Calculated properties

| Crystal | Symmetry | System | Method | Remark | Result |
|---|---|---|---|---|---|
| fcc Ag | - | Ru on a lattice site (Ru$_\text{Ag}$) | PBEsol | this method missed its lab check | hydrostatic strain-induced shift in formation energy at ΔV/V = -1.5% -40 meV; hydrostatic strain-induced shift in formation energy at ΔV/V = +1.5% 40 meV; formation energy relative to the unstrained crystal at -2% biaxial strain in the (111) plane -37 meV; formation energy relative to the unstrained crystal at +2% biaxial strain in the (111) plane 92 meV; change in defect formation energy at -1% strain under uniaxial stress along [100] -4 meV; change in defect formation energy at +1% strain under uniaxial stress along [100] 4 meV |
| bixbyite In$_2$O$_3$ | No. 206 | Cu substitutional on In (Cu$_\text{In}$), ground-state configuration in each charge state | HSE06 | the supercell may bias an open shell's anisotropy; not checked against measurements | change in charged-state formation energy at E$_F$ = VBM, q = -1, hydrostatic ΔV/V = -1.5% -48 meV; change in charged-state formation energy at E$_F$ = VBM, q = -1, hydrostatic ΔV/V = +1.5% 40 meV; change in defect formation energy at -2% biaxial strain in the (001) plane, most favorable orientation, charge state -1, Fermi level at the VBM -127 meV; change in defect formation energy at +2% biaxial strain in the (001) plane, most favorable orientation, charge state -1, Fermi level at the VBM -26 meV; formation energy at -1% strain under [110] uniaxial stress relative to the unstrained crystal, charge state -1, energetically most favourable orientation, Fermi level at the valence band maximum -61 meV; formation energy at +1% strain under [110] uniaxial stress relative to the unstrained crystal, charge state -1, energetically most favourable orientation, Fermi level at the valence band maximum -31 meV |
| alpha-Ti | No. 194 | Al on a lattice site (Al$_\text{Ti}$) | PBEsol | this method missed its lab check | hydrostatic strain-induced shift in formation energy at ΔV/V = -1.5% -22 meV; hydrostatic strain-induced shift in formation energy at ΔV/V = +1.5% 21 meV; formation energy relative to the unstrained crystal at -2% biaxial strain in the (001) plane -53 meV; formation energy relative to the unstrained crystal at +2% biaxial strain in the (001) plane 47 meV; change in defect formation energy at -1% strain under uniaxial stress along [100] -6 meV; change in defect formation energy at +1% strain under uniaxial stress along [100] 10 meV |
| fluorite-type CoSi2 | Fm-3m | Sc on Co's site | PBEsol | not checked against measurements | hydrostatic strain-induced shift in formation energy at ΔV/V = -1.5% 267 meV; hydrostatic strain-induced shift in formation energy at ΔV/V = +1.5% -266 meV; change in defect formation energy at -2% biaxial strain in the (001) plane, most favorable orientation -46 meV; change in defect formation energy at +2% biaxial strain in the (001) plane, most favorable orientation -916 meV; change in defect formation energy at -1% strain under uniaxial stress along [100], most favorable orientation -162 meV; change in defect formation energy at +1% strain under uniaxial stress along [100], most favorable orientation -141 meV |
| CuAu-I ordered InGaAs2 | P-4m2 | Si on Ga's site, an ordered alloy, in its lowest form at each charge | HSE06 | not checked against measurements | change in charged-state formation energy at E$_F$ = VBM, q = +1, hydrostatic ΔV/V = -1.5% -16 meV; change in charged-state formation energy at E$_F$ = VBM, q = +1, hydrostatic ΔV/V = +1.5% 15 meV; change in defect formation energy at -2% biaxial strain in the (001) plane for charge state +1, with the Fermi level at the VBM 37 meV; change in defect formation energy at +2% biaxial strain in the (001) plane for charge state +1, with the Fermi level at the VBM 5 meV; change in defect formation energy at -1% strain under uniaxial stress along [100] of the tetragonal cell for charge state +1, Fermi level at the VBM 47 meV; change in defect formation energy at +1% strain under uniaxial stress along [100] of the tetragonal cell for charge state +1, Fermi level at the VBM 27 meV |
| Pt | Fm-3m | Ti on Pt's site | PBEsol | this method missed its lab check | hydrostatic strain-induced shift in formation energy at ΔV/V = -1.5% -24 meV; hydrostatic strain-induced shift in formation energy at ΔV/V = +1.5% 20 meV; formation energy relative to the unstrained crystal at -2% biaxial strain in the (111) plane 17 meV; formation energy relative to the unstrained crystal at +2% biaxial strain in the (111) plane 67 meV; change in defect formation energy at -1% strain under uniaxial stress along [100] -2 meV; change in defect formation energy at +1% strain under uniaxial stress along [100] 3 meV |
| Si-I | - | H–H defect pair (H$_\text{i}$–H$_\text{i}$), ground-state configuration in each charge state | HSE06 | - | ΔE$_f$ (q = 0) at a hydrostatic volume change ΔV/V$_0$ = -1.5% 45 meV; ΔE$_f$ (q = 0) at a hydrostatic volume change ΔV/V$_0$ = +1.5% -44 meV; ΔE$_f$ at -2% biaxial strain in the (001) plane, lowest-energy defect orientation, q = 0 74 meV; ΔE$_f$ at +2% biaxial strain in the (001) plane, lowest-energy defect orientation, q = 0 -77 meV; formation enthalpy change of the defect in charge state 0 with uniaxial loading along [110] to -1% strain, preferred orientation 16 meV; formation enthalpy change of the defect in charge state 0 with uniaxial loading along [110] to +1% strain, preferred orientation -19 meV |
| zincite (ZnO) | - | O self-interstitial (O$_\text{i}$), ground-state configuration in each charge state | HSE06 | not checked against measurements | change in charged-state formation energy at E$_F$ = VBM, q = +1, hydrostatic ΔV/V = -1.5% 199 meV; change in charged-state formation energy at E$_F$ = VBM, q = +1, hydrostatic ΔV/V = +1.5% -193 meV; change in defect formation energy at -2% biaxial strain in the (001) plane for charge state +1, with the Fermi level at the VBM 314 meV; change in defect formation energy at +2% biaxial strain in the (001) plane for charge state +1, with the Fermi level at the VBM -328 meV; formation energy at -1% strain under [100] uniaxial stress relative to the unstrained crystal, charge state +1, energetically most favourable orientation, Fermi level at the valence band maximum 46 meV; formation energy at +1% strain under [100] uniaxial stress relative to the unstrained crystal, charge state +1, energetically most favourable orientation, Fermi level at the valence band maximum -51 meV |